First-principles data

a-InGaO (In:Ga = 1:5), O atom (bonded to 2 In and 1 Ga; 3.29 Å from the defect) at interstitial H (charge +1; as a hydroxyl; nearest metals Ga at 2.3 Å, In at 2.4 Å, Ga at 2.5 Å, In at 2.7 Å and Ga at 2.8 Å); LAK on r2SCAN geometries (remark: such values missed their lab check; a learned potential made the glass); C_Q(¹⁷O) 4.41 MHz